Computed values

formula & case & method & remark & ¹¹⁵In C_Q [MHz] \\
\hline
amorphous InGaZnO4 (cooled at 270 K/ps) & In atom (bonded to 5 O at 2.02 to 2.37 Å), defect-free, quenched sample 8 & LAK on r2SCAN geometries & such values missed their lab check, which had only other elements; a learned potential made the glass & -157 \\